* Sc2S2Te (Immm): MACE-MPA-0 (machine-learned potential) formation energy per atom -1.68 eV/atom
* silver gallium aluminum selenide Ag3Ga2AlSe6 (I-4): SCAN+rVV10 (remark: doubtful: it includes the strain energy of another functional's geometry) formation energy per atom -0.53 eV/atom
* Ca3Pd2Au (Cmmm): HSE06 (remark: doubtful: it includes the strain energy of another functional's geometry) formation energy per atom -0.75 eV/atom
* Nb2WCN2 (P-6m2): r²SCAN+SOC (remark: doubtful: it includes the strain energy of another functional's geometry) formation energy per atom -0.73 eV/atom